compound; symmetry; system; theory; result
SnPb2SiGe4; No. 38; -1.5% biaxial strain in the (010) plane; DFT (r2SCAN); mean atomic volume 28 Å³/atom
HfZrO4 (hafnium zirconate); No. 7; +2.4% uniaxial strain along [010]; GW (G0W0 from PBE); calculated lowest direct bandgap 5.807 eV